First-principles data

monoclinic ordered BaMg2Sb0.5As0.5Bi (Cm, #8)
functional: PET-OMat-S (machine-learned potential)
formation enthalpy: -0.70 eV/atom

rhombohedral Sr3MoO6 (R-3, #148)
functional: DD-RSH-CAM
theoretical maximum bandgap in the neighbourhood of the Fermi energy: 5.489 eV
theoretical HOMO-LUMO energy gap ΔEHL: 5.489 eV

tetrataenite (NiFe)
functional: PBEsol
lattice parameter a: 2.468 Å
lattice constant c: 3.533 Å
measured: a = 2.533, c = 3.582 Å (tetrataenite, X-ray diffraction)

tetragonal Sc3ZnAl2(110) slab (P4/mmm, #123), 9.3 Å film
functional: vdW-DF3-opt2
DOS within ~0.2 eV of EF: 0.740 states/eV per atom

Ca2LaZn3 (P4/mmm), (101) surface, 10.3 Å film
functional: HSE06
remark: doubtful: it includes the strain energy of another functional's geometry
specific surface energy: 0.91 J m⁻²

monoclinic MoPAs(110) slab (C2/m, #12), 11.8 Å film
functional: HSE12
remark: doubtful: it includes the strain energy of another functional's geometry
specific surface energy: 1.53 J m⁻²

rhombohedral WSTe (R3m, #160), ultrathin sheet, 2 layers
functional: MGGAC
remark: doubtful
VBM depth below vacuum: 3.98 eV

hexagonal Fe6SiGe2 (P-62m, #189)
functional: PBEsol
net spin moment: 1.32 μB per atom

tetragonal Mg2RhAu (P4/mmm, #123)
functional: vdW-DF2
DOS within ~0.4 eV of EF: 0.299 states/eV per atom

tetragonal LaTa2Ir2 (I4/mmm, #139), Ni dopant on an Ir site (Ni_{Ir}), 25% Ni
functional: revTPSS
DOS within ~0.4 eV of EF: 0.782 states/eV per atom

In2SbBi (P-4m2), Tl substituting for In, 1 in 16
functional: HSE06
theoretical maximum bandgap in the neighbourhood of the Fermi energy: 0.282 eV
theoretical HOMO-LUMO energy gap ΔEHL: 0.282 eV

tetragonal LaRhNP (P4/nmm, #129)
functional: PET-MAD-S 1.6 (machine-learned potential)
bulk modulus K: 146 GPa

orthorhombic AgAuAl (Fmm2, #42)
functional: PBEsol
DOS within ~0.4 eV of EF: 0.240 states/eV per atom
E_mix (ref. Au2Al and Ag2Al, both I4/mmm): -23.86 meV atom⁻¹

monoclinic Ru5Rh2Al7 (P2/m, #10), Sn dopant on an Al site (Sn_{Al}) (site 3 of 4), 1 in 14
functional: HSE06
energy of substitution: 1.12 eV

MoCo3Al2 (P4/mmm), (110) surface, 3.9 Å film
functional: MACE-MPA-0 (machine-learned potential)
specific surface energy: 2.28 J m⁻²

trigonal HgZn2SSe2 (P3m1, #156), neutral antisite Hg on the Zn sublattice (Hg_{Zn}) (next to 3 S and 1 Se), 24-atom cell, from the pure elements
functional: PBEsol
ΔEf: 0.95 eV